Calculated properties

Q: What does isotropic Eliashberg theory in r²SCAN give for CaRhAs2 (calcium rhodium arsenide) [Pnma]?
A: The superconducting critical temperature T_c from the isotropic Eliashberg equations is 0.5 K.

Q: What does isotropic Eliashberg theory in r²SCAN give for Ta3Te2 (tantalum telluride) [I4/mmm]?
A: The superconducting critical temperature T_c from the isotropic Eliashberg equations is 1.3 K.

Q: What does isotropic Eliashberg theory in r²SCAN give for rock-salt zirconium monoarsenide?
A: The superconducting critical temperature T_c from the isotropic Eliashberg equations is 7.1 K.

Task: estimate the isotropic Eliashberg theory in PBEsol result for intermetallic Mg6Rh5Au [Cmmm].
Answer: superconducting critical temperature T_c from the isotropic Eliashberg equations 0.0 K

Task: estimate the isotropic Eliashberg theory in r²SCAN result for intermetallic ErTl [Cmcm].
Answer: superconducting critical temperature T_c from the isotropic Eliashberg equations 0.3 K

Task: estimate the isotropic Eliashberg theory in r²SCAN result for titanium nitride (TiN).
Answer: superconducting critical temperature T_c from the isotropic Eliashberg equations 11.6 K
As measured, it has a superconducting temperature of 4.86 K.

Task: estimate the isotropic Eliashberg theory in PBEsol result for YZr4N4 (yttrium zirconium nitride) [C2/m].
Answer: superconducting critical temperature T_c from the isotropic Eliashberg equations 2.8 K

Q: What does isotropic Eliashberg theory in r²SCAN give for MAX-phase Ti2GaC?
A: The superconducting critical temperature T_c from the isotropic Eliashberg equations is 0.0 K.

Task: estimate the isotropic Eliashberg theory in r²SCAN result for Sc5As2Se4 [C2/m].
Answer: superconducting critical temperature T_c from the isotropic Eliashberg equations 0.0 K

Q: What does isotropic Eliashberg theory in r²SCAN give for Y5ZnS4 [I4/m]?
A: The superconducting critical temperature T_c from the isotropic Eliashberg equations is 0.0 K.

Q: What does isotropic Eliashberg theory in r²SCAN give for V2BC [Cmcm]?
A: The superconducting critical temperature T_c from the isotropic Eliashberg equations is 5.4 K.

Q: What does isotropic Eliashberg theory in r²SCAN give for Ho2Ir2Si (holmium iridium silicide) [C2/c]?
A: The superconducting critical temperature T_c from the isotropic Eliashberg equations is 3.6 K.

Task: estimate the isotropic Eliashberg theory in r²SCAN result for MgTi3N4 (magnesium titanium nitride) [Cmmm].
Answer: superconducting critical temperature T_c from the isotropic Eliashberg equations 5.6 K

Q: What does isotropic Eliashberg theory in PBEsol give for ScHfN2 [R-3m]?
A: The superconducting critical temperature T_c from the isotropic Eliashberg equations is 0.8 K.

Task: estimate the isotropic Eliashberg theory in r²SCAN result for Zr2Zn2In [Cmmm].
Answer: superconducting critical temperature T_c from the isotropic Eliashberg equations 0.0 K

Task: estimate the isotropic Eliashberg theory in r²SCAN result for intermetallic La2PdCu3 [Imm2] (spin-orbit: if heavy).
Answer: superconducting critical temperature T_c from the isotropic Eliashberg equations 1.5 K